## wurtzite-phase Al0.75Sc0.25N in which 2.08% of the anions are replaced by carbon and 2.08% by oxygen, stress-free, one quasi-random Al36Sc12CN46O cell, uniform polarization reversal through the layered hexagonal structure
DFT (LDA) results
remark: the same calculation in r2SCAN+rVV10 missed its lab check; real films switch at far lower fields
intrinsic switching field from the maximum slope of the energy path, forward: 12.0 MV/cm
backward intrinsic coercive field (maximum-slope estimate from the switching path): 11.8 MV/cm

## polar orthorhombic (Pca21) Hf0.5Zr0.5O2 with Sr on 3.12% of the cation sites and compensating vacancies on 1.56% of the O sites, (001) film at -1% biaxial strain, one quasi-random Zr16Hf15SrO63 cell, uniform polarization reversal with oxygen crossing the cation planes, through Pbcm
DFT-r2SCAN results
remark: the same calculation in r2SCAN+rVV10 missed its lab check; real films switch at far lower fields
intrinsic switching field from the maximum slope of the energy path, forward: 18.1 MV/cm
backward intrinsic coercive field (maximum-slope estimate from the switching path): 18.9 MV/cm

## polar orthorhombic (Pca21) Hf0.5Zr0.5O2 with Sn on 6.25% of the cation sites, (001) film at 0% biaxial strain, one quasi-random Hf15Zr15Sn2O64 cell, uniform polarization reversal through the tetragonal structure
DFT-PBEsol results
remark: the same calculation in r2SCAN+rVV10 missed its lab check; real films switch at far lower fields
intrinsic switching field from the maximum slope of the energy path, forward: 14.0 MV/cm
backward intrinsic coercive field (maximum-slope estimate from the switching path): 13.5 MV/cm

## wz-Zn0.67Mg0.33O with a cation-site Ca concentration of 8.33%, stress-free, one quasi-random Zn28Mg16Ca4O48 cell, uniform polarization reversal through the layered hexagonal structure
r2SCAN+rVV10 results
remark: this method missed its lab check; real films switch at far lower fields
intrinsic switching field from the maximum slope of the energy path, forward: 9.3 MV/cm
backward intrinsic coercive field (maximum-slope estimate from the switching path): 9.7 MV/cm

## polar Pca2₁ phase of HfO2 with 6.25 cat.% Ba and 12.5 cat.% Nb, stress-free, one quasi-random Hf26Nb4Ba2O64 cell, uniform polarization reversal through the tetragonal structure
r2SCAN+rVV10 results
remark: this method missed its lab check; real films switch at far lower fields
intrinsic switching field from the maximum slope of the energy path, forward: 14.1 MV/cm
backward intrinsic coercive field (maximum-slope estimate from the switching path): 13.8 MV/cm

## wurtzite AlN with Be on 12.5% of the cation sites and Ti on 12.5% of the cation sites, stress-free, one quasi-random Al36Be6Ti6N48 cell, uniform polarization reversal through the layered hexagonal structure
DFT-PBEsol results
remark: the same calculation in r2SCAN+rVV10 missed its lab check; real films switch at far lower fields
intrinsic switching field from the maximum slope of the energy path, forward: 15.2 MV/cm
backward intrinsic coercive field (maximum-slope estimate from the switching path): 15.8 MV/cm

## polar orthorhombic (Pca21) Hf0.5Zr0.5O2 with N on 3.12% of the anion sites and compensating vacancies on 1.56% of the O sites, (001) film at -2% biaxial strain, one quasi-random Hf16Zr16O61N2 cell, uniform polarization reversal through the tetragonal structure
r2SCAN+rVV10 results
remark: this method missed its lab check; real films switch at far lower fields
intrinsic switching field from the maximum slope of the energy path, forward: 13.0 MV/cm
backward intrinsic coercive field (maximum-slope estimate from the switching path): 9.7 MV/cm

## HfO2:Gd (Pca2₁, 12.5% cation-site substitution, 3.12% of O sites vacant for charge balance), (001) film at 0% biaxial strain, one quasi-random Hf28Gd4O62 cell, uniform polarization reversal with the polar and spacer layers swapping roles
DFT-r2SCAN results
remark: the same calculation in r2SCAN+rVV10 missed its lab check; real films switch at far lower fields
intrinsic switching field from the maximum slope of the energy path, forward: 9.7 MV/cm
backward intrinsic coercive field (maximum-slope estimate from the switching path): 2.3 MV/cm

## Hf0.5Zr0.5O2:Ce (Pca2₁, Ce on 12.5% of cation sites), (001) film at +2% biaxial strain, one quasi-random Hf14Zr14Ce4O64 cell, uniform polarization reversal with the polar and spacer layers swapping roles
DFT-PBEsol results
remark: the same calculation in r2SCAN+rVV10 missed its lab check; real films switch at far lower fields
intrinsic switching field from the maximum slope of the energy path, forward: 16.5 MV/cm
backward intrinsic coercive field (maximum-slope estimate from the switching path): 19.4 MV/cm

## polar orthorhombic (Pca21) Hf0.5Zr0.5O2, (101) film at +3% biaxial strain, one quasi-random Hf16Zr16O64 cell, uniform polarization reversal with the polar and spacer layers swapping roles
DFT-r2SCAN results
remark: the same calculation in r2SCAN+rVV10 missed its lab check; probably an upper bound; another path to the same state is lower; real films switch at far lower fields
intrinsic switching field from the maximum slope of the energy path, forward: 17.4 MV/cm
backward intrinsic coercive field (maximum-slope estimate from the switching path): 26.7 MV/cm

## Hf0.5Zr0.5O2:Ti (Pca2₁, Ti on 12.5% of cation sites), (001) film at -2% biaxial strain, one quasi-random Hf14Zr14Ti4O64 cell, uniform polarization reversal with oxygen crossing the cation planes, through Pbcm
DFT-r2SCAN results
remark: the same calculation in r2SCAN+rVV10 missed its lab check; real films switch at far lower fields
intrinsic switching field from the maximum slope of the energy path, forward: 13.2 MV/cm
backward intrinsic coercive field (maximum-slope estimate from the switching path): 13.3 MV/cm

## Hf0.75Zr0.25O2:Gd (Pca2₁, 6.25% cation-site substitution, 1.56% of O sites vacant for charge balance), stress-free, one quasi-random Hf23Zr7Gd2O63 cell, uniform polarization reversal with the polar and spacer layers swapping roles
DFT-PBEsol results
remark: the same calculation in r2SCAN+rVV10 missed its lab check; real films switch at far lower fields
intrinsic switching field from the maximum slope of the energy path, forward: 11.9 MV/cm
backward intrinsic coercive field (maximum-slope estimate from the switching path): 9.0 MV/cm

## wurtzite AlN alloyed with Ca and Hf at 8.33% and 8.33% of the cation sites, respectively, (0001) film at 0% biaxial strain, one quasi-random Al40Ca4Hf4N48 cell, uniform polarization reversal through the layered hexagonal structure
r2SCAN+rVV10 results
remark: this method missed its lab check; real films switch at far lower fields
intrinsic switching field from the maximum slope of the energy path, forward: 31.5 MV/cm
backward intrinsic coercive field (maximum-slope estimate from the switching path): 30.0 MV/cm

## polar Pca2₁ phase of HfO2 with 3.12 cat.% Ba and 3.12 cat.% Mo, stress-free, one quasi-random Hf30BaMoO64 cell, uniform polarization reversal through the tetragonal structure
r2SCAN+rVV10 results
remark: this method missed its lab check; real films switch at far lower fields
intrinsic switching field from the maximum slope of the energy path, forward: 12.7 MV/cm
backward intrinsic coercive field (maximum-slope estimate from the switching path): 12.8 MV/cm

## O-deficient orthorhombic Pca2_1 ZrO2 with uncompensated vacancies on 3.12% of the O sites, (111) film at -2% biaxial strain, Zr32O62 cell, uniform polarization reversal with oxygen crossing the cation planes, through Pbcm
DFT (LDA) results
remark: the same calculation in r2SCAN+rVV10 missed its lab check; real films switch at far lower fields
intrinsic switching field from the maximum slope of the energy path, forward: 11.0 MV/cm
backward intrinsic coercive field (maximum-slope estimate from the switching path): 11.3 MV/cm

## wurtzite Al0.67Sc0.33N with C on 4.17% of the anion sites and O on 4.17% of the anion sites, stress-free, one quasi-random Al32Sc16C2N44O2 cell, uniform polarization reversal through the layered hexagonal structure
DFT (LDA) results
remark: the same calculation in r2SCAN+rVV10 missed its lab check; real films switch at far lower fields
intrinsic switching field from the maximum slope of the energy path, forward: 8.7 MV/cm
backward intrinsic coercive field (maximum-slope estimate from the switching path): 5.1 MV/cm

## polar orthorhombic (Pca21) HfO2 with Sn on 6.25% of the cation sites, (111) film at -2% biaxial strain, one quasi-random Hf30Sn2O64 cell, uniform polarization reversal with the polar and spacer layers swapping roles
r2SCAN+rVV10 results
remark: this method missed its lab check; another path to the same state is lower; real films switch at far lower fields
intrinsic switching field from the maximum slope of the energy path, forward: 13.1 MV/cm
backward intrinsic coercive field (maximum-slope estimate from the switching path): 13.1 MV/cm

## polar Pca2₁ phase of HfO2 with 6.25 cat.% Sr and 12.5 cat.% Ta, stress-free, one quasi-random Hf26Ta4Sr2O64 cell, uniform polarization reversal with oxygen crossing the cation planes, through Pbcm
DFT (LDA) results
remark: the same calculation in r2SCAN+rVV10 missed its lab check; real films switch at far lower fields
intrinsic switching field from the maximum slope of the energy path, forward: 20.1 MV/cm
backward intrinsic coercive field (maximum-slope estimate from the switching path): 16.8 MV/cm

## wurtzite AlN alloyed with Ca and Si at 16.7% and 16.7% of the cation sites, respectively, (0001) film at +3% biaxial strain, one quasi-random Al32Ca8Si8N48 cell, uniform polarization reversal through the layered hexagonal structure
DFT (LDA) results
remark: the same calculation in r2SCAN+rVV10 missed its lab check; real films switch at far lower fields
intrinsic switching field from the maximum slope of the energy path, forward: 27.4 MV/cm
backward intrinsic coercive field (maximum-slope estimate from the switching path): 27.0 MV/cm

## polar Pca2₁ phase of ZrO2 with 9.38 cat.% Y and 9.38 cat.% V, stress-free, one quasi-random Zr26Y3V3O64 cell, uniform polarization reversal with oxygen crossing the cation planes, through Pbcm
DFT-PBEsol results
remark: the same calculation in r2SCAN+rVV10 missed its lab check; the polar phase is strongly distorted; real films switch at far lower fields
intrinsic switching field from the maximum slope of the energy path, forward: 12.0 MV/cm
backward intrinsic coercive field (maximum-slope estimate from the switching path): 8.1 MV/cm

## HfO2:Y (Pca2₁, 6.25% cation-site substitution, 1.56% of O sites vacant for charge balance), (001) film at 0% biaxial strain, one quasi-random Hf30Y2O63 cell, uniform polarization reversal through the tetragonal structure
DFT (LDA) results
remark: the same calculation in r2SCAN+rVV10 missed its lab check; the tetragonal structure is no minimum here, so the path may pass by others; real films switch at far lower fields
intrinsic switching field from the maximum slope of the energy path, forward: 13.8 MV/cm
backward intrinsic coercive field (maximum-slope estimate from the switching path): 12.9 MV/cm

## wurtzite AlN alloyed with Zn and Zr at 16.7% and 16.7% of the cation sites, respectively, (0001) film at +3% biaxial strain, one quasi-random Al32Zn8Zr8N48 cell, uniform polarization reversal through the layered hexagonal structure
r2SCAN+rVV10 results
remark: this method missed its lab check; real films switch at far lower fields
intrinsic switching field from the maximum slope of the energy path, forward: 16.6 MV/cm
backward intrinsic coercive field (maximum-slope estimate from the switching path): 15.8 MV/cm

## HfO2:(Gd,F) in the polar Pca2₁ phase, 12.5% cation-site Gd and 6.25% anion-site F, stress-free, one quasi-random Hf28Gd4O60F4 cell, uniform polarization reversal with oxygen crossing the cation planes, through Pbcm
DFT-PBEsol results
remark: the same calculation in r2SCAN+rVV10 missed its lab check; real films switch at far lower fields
intrinsic switching field from the maximum slope of the energy path, forward: 17.6 MV/cm
backward intrinsic coercive field (maximum-slope estimate from the switching path): 17.2 MV/cm

## ZrO2:Sn (Pca2₁, Sn on 6.25% of cation sites), (001) film at 0% biaxial strain, one quasi-random Zr30Sn2O64 cell, uniform polarization reversal with the polar and spacer layers swapping roles
DFT-PBEsol results
remark: the same calculation in r2SCAN+rVV10 missed its lab check; real films switch at far lower fields
intrinsic switching field from the maximum slope of the energy path, forward: 9.6 MV/cm
backward intrinsic coercive field (maximum-slope estimate from the switching path): 9.6 MV/cm